DFT results

* monoclinic I6 In1 Ru1 [C2], 2D form, 1 ML: BEEF-vdW maximum local spin moment 0.717 μ_B
* monoclinic Cr3 K1 S5 [C2/m]: PBEsol (remark: not the ground state; doubtful: it relaxed to a cell whose proportions differ from the given one's by over 8%) maximum local spin moment 2.783 μ_B
* hexagonal yttria [P-3m1], point defect P_O (6-fold site), 1 in every 18 substituted: BLYP (remark: doubtful: differences from other cells or methods may come from unequal k-meshes, smearings or other settings) maximum local spin moment 0.628 μ_B
* MoOCl3 [C2], N substituting for O, 1 in 6: rVV10 (remark: doubtful: the result may have an error that comes from the set-up or the analysis) maximum local spin moment 0.462 μ_B
* rhombohedral Ho1 Na1 S2 [R-3m]: r2SCAN (remark: not the ground state) maximum local spin moment 3.961 μ_B
* rhombohedral Mn1 O6 Ti2 Zn1 [R3], point defect In_Zn, 1 in every 4 substituted: r2SCAN maximum local spin moment 4.242 μ_B
* monoclinic Ag1 F6 Fe1 K1 [C2]: optB88-vdW maximum local spin moment 4.013 μ_B
* orthorhombic Cl1 O4 P1 U1(0 0 1) slab [Cmcm], 7.0 Å slab: PBEsol maximum local spin moment 1.573 μ_B
* Ra2IrNiO6 [Fm-3m]: r2SCAN+rVV10 maximum local spin moment 1.754 μ_B
* HfZr2SnSe8 [P-3m1], V substituting for Hf, 1 in 4: DSH maximum local spin moment 1.466 μ_B
* triclinic Mo1 N2 Na4 O2 [P-1], point defect Cl_O (4-fold site), 1 in every 8 substituted: r2SCAN+D3(BJ)-ATM (remark: doubtful: differences from other cells or methods may come from unequal k-meshes, smearings or other settings) maximum local spin moment 0.343 μ_B
* trigonal Ir2 O6 Y1(11-20) slab [P-31m], 5.2 Å slab: MS-B86bl (remark: not the ground state) maximum local spin moment 0.799 μ_B